| Formula | System | Theory | Remark | Binding energy to a neighboring Nb vacancy (positive = attractive) [eV] |
|---|---|---|---|---|
| Pd on Nb's site in amorphous NbN | mean over sites | r2SCAN | not checked against measurements; a learned potential made the glass; sites were chosen for an easy hop of the host's atom | -0.31 |